Computed values

wurtzite ZnS (space group P63mc), Bi substituting for Zn, 1 in 18 by HSE12s => calculated largest gap near E$_F$ 2.167 eV, calculated occupied-unoccupied gap 0.000 eV, total magnetization of the cell 1 Bohr magnetons, largest atomic spin magnetic moment 0.263 Bohr magnetons [expt.: undoped ZnS (2H, P63mc): band gap = 3.91 eV (2 K, gap at Gamma)]
AgK$_5$O$_2$Cl$_2$ (space group No. 65) by DD-r2SCANH => calculated largest gap near E$_F$ 4.978 eV, calculated occupied-unoccupied gap 4.978 eV
ZnMg$_7$O$_8$ (space group No. 8) by HSE06 => calculated largest gap near E$_F$ 4.638 eV, calculated occupied-unoccupied gap 4.638 eV
SnPb$_2$S$_2$Te (space group No. 156), neutral Sn$_\text{Pb}$ center (site 2 of 4), 36-atom host supercell by HSE06 (remark: doubtful: the cells may differ in a second way, such as a distortion that only some of them made, so their differences needn't come from the stated change) => calculated largest gap near E$_F$ 0.650 eV, calculated occupied-unoccupied gap 0.650 eV
YAgSeTe (space group Cmm2), neutral Te-on-Se antisite, 32-atom cell by HSE06 => calculated largest gap near E$_F$ 1.342 eV, calculated occupied-unoccupied gap 1.342 eV
SnGa$_2$I$_6$ (space group No. 146), Pb$_\text{Sn}$ center, site fraction 1/4 by HSE06+D3(BJ) => calculated largest gap near E$_F$ 2.633 eV, calculated occupied-unoccupied gap 2.633 eV
cadmium indium oxide (CdIn$_2$O$_4$) (space group No. 141), Mo$_\text{Cd}$ center, site fraction 1/4 by DD-PBE0 (remark: doubtful: the moment doesn't fit the electron count, so bands are partly filled on this k-mesh) => calculated largest gap near E$_F$ 1.820 eV, calculated occupied-unoccupied gap 0.000 eV, total magnetization of the cell 2.5 Bohr magnetons, largest atomic spin magnetic moment 1.290 Bohr magnetons
PtZrS$_3$Te (space group No. 156), neutral S$_\text{Te}$ center, 24-atom host supercell by HISS => calculated largest gap near E$_F$ 0.975 eV, calculated occupied-unoccupied gap 0.975 eV